First-principles data

[r2SCAN with HSE06 band edges] MgSiAsP (Cc, no. 9), Al substituting for Si, optimal growth conditions for forming the defect: defect formation energy ΔHD,q (q = +1, EF = EV) = 2.25 eV, defect formation energy ΔHD,q (q = 0, EF = EV) = 1.48 eV, defect formation energy ΔHD,q (q = -1, EF = EV) = 1.53 eV
[r²SCAN] (001) orthorhombic FeSi2 surface, outermost layer Fe, subsurface 2 Si, from the bulk band edges: EA = 4.08 eV